Computed values

[an optimally tuned hybrid (PBE-based)] I2 La1 N1 Sr1 [#12]: tuned fraction of short-range exact exchange = 16.7 %, spread of the Wannier function used for tuning = 2.49 Å²
[PBE] Ga1 Pd1 Y1 [#62]: calculated band gap E_g = 0.00 eV
[r2SCAN] Cu1 F6 Na1 Si1 [#163]: theoretical density = 3.49 g/cm^3, ΔE vs. competing phases = 87 meV per atom, E_coh = 4.49 eV atom⁻¹
[r2SCAN+U] Ba1 Co2 O8 P2 [#14]: maximum local magnetic moment = 2.55 Bohr magnetons, saturation magnetic polarisation J_s = 0.00 T, energy by which FM order is favored over the best competing order = -6 meV per magnetic atom
[HSEsol] Cl4 Li2 Mg1 [#121]: calculated band gap E_g = 6.84 eV
[HSEsol] Fr1 Lu1 S4 Si1 [#19]: calculated band gap E_g = 3.95 eV
[PBE] Cu2 Li1 Si1 [#225]: net spin moment = 0.00 μB per atom
[G0W0@HSE06] MnF2 [P-3m1], start: HSE06: HSE06+G0W0 band gap = 6.95 eV, smallest same-spin direct gap from G0W0 on top of HSE06 = 7.01 eV, exchange splitting of the conduction band minimum from G0W0 on top of HSE06 = 0.61 eV, VBM spin splitting (G0W0, HSE06 starting point) = 3.14 eV; vs experiment: MnF2 (rutile, P42/mnm): band gap 9.0 eV
[r2SCAN] Cd2 Cs2 In1 [#139]: formation enthalpy = -0.14 eV atom⁻¹
[r2SCAN] Lu2 O5 Zr1 [#63]: formation enthalpy = -3.79 eV atom⁻¹
[r2SCAN] Au1 Rh1 Sn2 [#164]: net spin moment = 0.00 μB per atom
[r2SCAN] Cr2 N1 [#162]: elastic shear modulus = 121.2 GPa, Young's modulus = 289 GPa; vs experiment: Young's modulus 313.8 GPa (hexagonal)